Simulation summary

InGaN2 in R-3m, -3% biaxial strain in the (0001) plane; DFT (PBEsol); K0: 246 GPa